First-principles data

We ran PBE0-D3(BJ)//ωB97X-D3(BJ) on the gas-phase dissociative ionization e⁻ + SiCl2(NMe2) → SiCl2 + NMe2⁺ (rearranged) + 2 e⁻ (remark: not checked against measurements) and found that its thermochemical threshold at 0 K is 8.21 eV. We ran ωB97M-V/SMD//B3LYP-D4 on H2F3⁻-mediated Si–O bond scission in the SiO2 model cluster Si(OSiH3)3-OSiH3 in water (microsolvated by 3 extra waters, 1 mol/L etchant, associative route) (remark: this method missed its lab check) and found that its electronic energy of the pre-reaction complex with respect to the separated reactants is -40.3 kJ mol⁻¹, its Eel(TS1, Si-F formation) − Eel(separated reactants) is -32.2 kJ mol⁻¹, its relative electronic energy of the first intermediate (adduct, separated reactants = 0) is -47.8 kJ mol⁻¹, its ΔE(TS2, H transfer) relative to separated reactants is -34.4 kJ mol⁻¹, its electronic energy of the addition intermediate Int2 relative to the separated-reactant asymptote is -39.0 kJ mol⁻¹ and its electronic energy of TS3 (Si-O bond cleavage) relative to the separated reactants is -27.7 kJ mol⁻¹.